Al8As7Sb (space group Cm, No. 8), neutral O at an interstitial site, 48-atom simulation cell, with respect to the elemental phases / mBEEF (remark: doubtful: it includes the strain energy of another functional's geometry) / formation energy -1.76 eV
Hf4MoPd3 intermetallic (space group P4/mmm, No. 123), (110) surface plane, film thickness 11.5 Å / DFT-PBEsol / density of electronic states g(E) within roughly 0.2 eV on either side of the Fermi level 0.974 states/eV per atom
MgCdZn3Te5 (space group R3m), (11-20) surface, 6.6 Å film / DFT-PBEsol / calculated band gap 1.63 eV
TaIr2Ga intermetallic (space group P4/mmm, No. 123), neutral missing Ta atom, simulation box of 32 atoms / TM / density of electronic states g(E) within roughly 0.4 eV on either side of the Fermi level 0.442 states/eV per atom
scandium cadmium indium oxide Sc3Cd2InO8 (space group Cm, No. 8) / MACE-MPA-0+D3(BJ) (machine-learned potential) / isotropic shear modulus μ (Hill approximation) 32.40 GPa / Hill Young's modulus E_H 90.11 GPa / Voigt-Reuss-Hill Poisson ratio ν_VRH 0.391
Hf3Pt intermetallic (space group Pm-3n, No. 223) / PET-MAD-S 1.6 (machine-learned potential) / cell volume per atom 19.5 Å3/atom
VRu2Zn (space group P4/mmm), Hf substituting for V, 25% Hf / DFT (r2SCAN) / density of electronic states g(E) within roughly 0.4 eV on either side of the Fermi level 0.723 states/eV per atom
cobalt nickel boride Co2NiB (space group I-4, No. 82), (110) surface plane, film thickness 11.8 Å / DFT-PBEsol (remark: doubtful: the cells may differ in a second way, such as a distortion that only some of them made, so their differences needn't come from the stated change) / magnetic moment per atom 0.63 Bohr magnetons per atom
Ta3NbAs2P2 (space group Cm) / DFT-PBEsol / cell volume per atom 16.3 Å3/atom
CdZn3Se2Te2 (space group R3m, No. 160) / hybrid DFT (HSE06) / formation energy from the elements -0.71 eV per atom
MgYbGa4 (space group P-6m2) / SevenNet-0 (machine-learned potential) (remark: without LO-TO splitting) / maximum zone-center phonon frequency (no LO-TO splitting) 153 cm-1
silver titanium fluoride Ag2TiF6 (space group P-31m, No. 162), Ag-site Cd, 1 out of 6 / DFT (r2SCAN) / lattice constant a 5.550 angstrom / c-axis length 4.640 angstrom / average distance from the dopant site to its 6 nearest neighbors 2.255 angstrom / change in average atomic volume -4.571 %